crystal & space group & system & theory & EA [eV] \\
\hline
SrZrF6 & Cmme & (110) surface, ending in F over F and F, from the bulk band edges & r2SCAN meta-GGA & 2.2 \\
BiScTeO6 & #163 & (10-12) surface plane, terminated by O over O and O, from the bulk band edges & r2SCAN meta-GGA & 4.1 \\